Computed values

crystal	case	theory	remark	minimum Rh(ads)-Rh(surf) bond distance [Å]	smallest bond length between C of the adsorbate and Rh of the surface [Å]	smallest bond length between O of the adsorbate and B of the surface [Å]	smallest bond length between O of the adsorbate and Rh of the surface [Å]	d_max(C-C) within the adsorbate [Å]	longest intra-adsorbate Rh-O bond length [Å]
Rh(acac)(cod) adsorbed on Rh(211) precovered with 11.2 B per nm²	1.78 nm² cell, acac: acetylacetonate, cod: 1,5-cyclooctadiene	rev-vdW-DF2	the surface itself rearranges	2.98	2.11	1.43	2.30	1.54	2.18